Calculated properties

At the r2SCAN+U+rVV10 level, wolframite-type manganese molybdate shows a density of 5.26 g/cm^3 and an E_compound − E_competing phases of -83 meV atom⁻¹. Experimentally, MnMoO4 (α, C2/m) has a density of 4.05 g/cm³ (297 K, pycnometry).